Compound	System	Method	Remark	D(0 K) [eV]
BHI⁻(g) → BI(g) + H⁻(g)	-	ωB97M-V//ωB97X-D3(BJ)	not checked against measurements	3.32
gas-phase reaction SnF3Cl⁻ → SnF3⁻ + Cl	-	ωB97M-V//ωB97X-D3(BJ)	not checked against measurements	1.92
CHBr2 + H⁺ dissociation channel of the isolated, rearranged CH2Br2⁺ ion	-	ωB97M-V//ωB97X-D3(BJ)	not checked against measurements	7.51
Al(SiH3) + Cl⁺ dissociation channel of isolated Al(SiH3)Cl⁺	-	ωB97M-V//ωB97X-D3(BJ)	not checked against measurements	10.01
gas-phase dissociation ZnEt(OMe)⁻ → ZnEt + OCH3⁻	-	ωB97M-V//ωB97X-D3(BJ)	not checked against measurements; the ion is at best metastable	2.02
gas-phase dissociation Mo(NtBu)2H2⁻ → Mo(NtBu)H2⁻ + NtBu	-	ωB97M-V//ωB97X-D3(BJ)	not checked against measurements; the double hybrid and the other functionals disagree	5.21
PCl2Br⁻(g) → PClBr(g) + Cl⁻(g)	-	ωB97M-V//ωB97X-D3(BJ)	not checked against measurements	1.14
gas-phase dissociation GeMe3(OCH2CF3)⁺ → GeMe3⁺ + OCH2CF3	-	ωB97M-V//ωB97X-D3(BJ)	not checked against measurements	1.15
the gas-phase dissociation WF(OH)⁻ → W(OH) + F⁻	-	ωB97M-V//ωB97X-D3(BJ)	not checked against measurements; a ground state's spin is unsure	3.76
the gas-phase dissociation HfCpH2⁻ → HfH2 + Cp⁻	-	ωB97M-V//ωB97X-D3(BJ)	not checked against measurements; a ground state's spin is unsure; spin-contaminated	3.35
the gas-phase dissociation CH2=CMeCOOMe⁻ → CH3OC(O)CCH2 + CH3⁻	parent molecule: methyl methacrylate	ωB97M-V//ωB97X-D3(BJ)	not checked against measurements; the ion is at best metastable	4.17
fragmentation of gaseous SbH2(NCO)⁺ to SbH(NCO)⁺ and a neutral H atom	-	ωB97M-V//ωB97X-D3(BJ)	not checked against measurements	1.53
gas-phase dissociation GaCl3(NMe3)⁺ (in loosely held pieces) → GaCl3 + NMe3⁺	-	ωB97M-V//ωB97X-D3(BJ)	not checked against measurements	0.30
gas-phase dissociation BH3(py)⁺ → BH2(py) + H⁺	py: pyridine	ωB97M-V//ωB97X-D3(BJ)	not checked against measurements	8.01
gas-phase dissociation Ta(vinyl)Cl4⁺ (rearranged) → Ta(vinyl)Cl3⁺ + Cl	-	ωB97M-V//ωB97X-D3(BJ)	not checked against measurements	1.74
SnH3⁻(g) → SnH2(g) + H⁻(g)	-	ωB97M-V//ωB97X-D3(BJ)	not checked against measurements	3.13
gas-phase dissociation TaCl3(NEtMe)⁻ → TaCl2(NEtMe) + Cl⁻	-	ωB97M-V//ωB97X-D3(BJ)	not checked against measurements; a ground state's spin is unsure; spin-contaminated	2.15
the gas-phase dissociation Si(O)Me⁺ → SiO + CH3⁺	-	ωB97M-V//ωB97X-D3(BJ)	not checked against measurements	2.50
CFBrI⁻ + H dissociation channel of gas-phase CHFBrI⁻ (a loose complex of fragments)	-	ωB97M-V//ωB97X-D3(BJ)	not checked against measurements	2.96
fragmentation of gas-phase MoCl3(NH2)⁺ to NH2⁺ and neutral MoCl3	-	ωB97M-V//ωB97X-D3(BJ)	not checked against measurements	5.97
SnCl3(NC4H8)⁻(g) → SnCl2(NC4H8)(g) + Cl⁻(g)	ligand: pyrrolidino	ωB97M-V//ωB97X-D3(BJ)	not checked against measurements	1.59
the gas-phase dissociation Ti(OMe)4(OH2)⁺ → Ti(OMe)3(OH2)⁺ + OCH3	-	ωB97M-V//ωB97X-D3(BJ)	not checked against measurements	0.81
the gas-phase dissociation ReO3Br⁺ → ReO2Br + O⁺	-	ωB97M-V//ωB97X-D3(BJ)	not checked against measurements	7.67
gas-phase dissociation RhMe(CO)3⁺ → Rh(CO)3 + CH3⁺	-	ωB97M-V//ωB97X-D3(BJ)	not checked against measurements	4.10
Si(SH) + F⁺ dissociation channel of isolated SiF(SH)⁺	-	ωB97M-V//ωB97X-D3(BJ)	not checked against measurements	14.22
PO2(OH)⁻(g) → PO(OH)(g) + O⁻(g)	-	ωB97M-V//ωB97X-D3(BJ)	not checked against measurements	4.68
gas-phase dissociation GeCl3(NMe2)⁺ → GeCl2(NMe2)⁺ + Cl	-	ωB97M-V//ωB97X-D3(BJ)	not checked against measurements	2.69
fragmentation of gaseous CBrI2⁺ to CBrI⁺ and a neutral I atom	-	ωB97M-V//ωB97X-D3(BJ)	not checked against measurements	2.63
SeCl(SH)⁻(g) → Se(SH)(g) + Cl⁻(g)	-	ωB97M-V//ωB97X-D3(BJ)	not checked against measurements	0.62
the gas-phase dissociation Mo(NtBu)2Me2⁻ → Mo(NtBu)Me2 + NtBu⁻	-	ωB97M-V//ωB97X-D3(BJ)	not checked against measurements; the double hybrid and the other functionals disagree	5.61
RuH2(CO)⁻(g) → RuH(CO)(g) + H⁻(g)	-	ωB97M-V//ωB97X-D3(BJ)	not checked against measurements	3.10
gas-phase dissociation Ga(NEt2)2⁺ → Ga(NEt2)⁺ + NEt2	-	ωB97M-V//ωB97X-D3(BJ)	not checked against measurements	2.56